DFT results

At the PBEsol on rescaled r²SCAN geometries level, O at a vacancy trap on the Al sublattice of AuAl2 in Fm-3m, no. 225 (remark: not checked against measurements) shows a common logarithm of the vacancy content per matrix atom that puts half of the O in O–vacancy complexes at 100 °C of -15.9, a common logarithm of the vacancy content per matrix atom that puts half of the O in O–vacancy complexes at 400 °C of -8.8 and a common logarithm of the vacancy content per matrix atom that puts half of the O in O–vacancy complexes at 800 °C of -5.6.